Computed values

When Fe substituting for Ga in wurtzite GaAs (P63mc) (1 in 18) is calculated with DFT-PBEsol (remark: doubtful: the moment doesn't fit the electron count, so bands are partly filled on this k-mesh), the net spin magnetic moment per cell is 4.212 μ_B and the largest atomic spin magnetic moment is 2.976 μ_B. When Ga substituting for Zn (next to 2 S, 1 Se and 1 Te) in Zn₆SeS₂Te₃ (P31m, no. 157) (1 in 18) is calculated with DFT-HSE06 (remark: doubtful), the net spin magnetic moment per cell is 1 μ_B. When a neutral vacant N site in Al₂InScN₄ (I4̄, no. 82) (32-atom cell) is calculated with DFT (LDA) (remark: doubtful), the net spin magnetic moment per cell is 0.478 μ_B and the largest atomic spin magnetic moment is 0.145 μ_B. When P substituting for Se (next to 3 Mg and 1 Zn) in ZnMgSe₂ (R3m, no. 160) (7.14% P) is calculated with DFT-PBEsol, the net spin magnetic moment per cell is 0.991 μ_B and the largest atomic spin magnetic moment is 0.215 μ_B.